First-principles data

We ran GGA-PBEsol on La2 Ni1 Si1 Te6 (P4/mmm) (at 5 GPa) and found that its density of states within about 0.2 eV of the Fermi energy is 0.517 states/eV per atom.
When TaZr2P3 (I4/mmm) is calculated with GGA-PBE, the density of states within about 0.2 eV of the Fermi energy is 0.521 states/eV per atom.
When Al3 La2 O9 Y1 (P4/mmm) (+1.5% biaxial strain in the (001) plane) is calculated with GGA-PBEsol, the calculated smallest valence-to-conduction band gap at the same k-point is 3.255 eV.
When ordered Al₀.₅Ga₀.₅P (P3m1) is calculated with GGA-PBE, the lowest optical phonon frequency at Γ (imaginary shown as negative) is 66.84 cm⁻¹, the relative permittivity ε_r (electronic contribution, averaged over directions) is 9.267 and the orientationally averaged refractive index in the long-wavelength limit is 3.044.
When CaZn3Te4 (Amm2) is calculated with mBJ (remark: doubtful), the hole effective mass (harmonic mean over directions) is 0.618 m_e.
When Ba1 O1 (P4/nmm) is calculated with PBEsol+D3(BJ) (remark: doubtful), the hole effective mass (harmonic mean over directions) is 1.545 m_e.
When ordered Ga₀.₅Al₀.₅P₀.₇₅As₀.₂₅ (Cm) (+1.5% uniaxial strain along [001]) is calculated with HSE06@PBE, the calculated band-gap energy is 1.8 eV.
When C1 In1 Sc1 Ta1 (P6₃mc) (+1.6% biaxial strain in the (0001) plane, other dimensions held) is calculated with GGA-PBE, the calculated band-gap energy is 0.0 eV.
We ran SevenNet-l3i5+D3(BJ) (machine-learned potential) on SrCaZr2O6 (P4/mmm) and found that its ΔH_f is -3.2 eV/atom.
We ran PBE+U on O9 P3 V1 (Cc) and found that its highest spin magnetic moment among all atomic sites is 1.890 μ_B.
We ran GGA-PBE on rocksalt ZrN (remark: without LO-TO splitting) and found that its ω_max(Γ) is 477 cm⁻¹.
When In2Ga2SSe3 (P3m1) (-3% uniaxial strain along [11-20]) is calculated with HSE06, the calculated smallest valence-to-conduction band gap at the same k-point is 1.447 eV.
When Ga1 In1 Mg1 O4 (Imma) is calculated with WC, the calculated band-gap energy is 2.2 eV.
When Ba1 Hf1 K1 Nb1 O6 (F4̄3m) is calculated with GGA-PBEsol, the lowest optical phonon frequency at Γ (imaginary shown as negative) is 116.5 cm⁻¹, the relative permittivity ε_r (electronic contribution, averaged over directions) is 5.204, the orientationally averaged refractive index in the long-wavelength limit is 2.281 and the optical birefringence (extraordinary minus ordinary) is 0.000.
When Cd3 S2 Se1 (Cm) (-2.25% biaxial strain in the (100) plane, other dimensions held) is calculated with HSE06@PBE, the calculated band-gap energy is 1.9 eV.
We ran GGA-PBEsol on ordered InSb₀.₈₇₅As₀.₁₂₅ (Fmm2) and found that its ρ is 5.670 g cm⁻³, its average nearest-neighbor distance is 2.766 Å, its cell length a is 9.148 Å, its cell parameter along the b axis is 18.29 Å, its c is 12.92 Å and its average Sb-site bond length (4 nearest neighbors) is 2.820 Å.